Computed values

## GdMg4 in R-3m
PBE results
average volume per atom: 25.0 Å^3/atom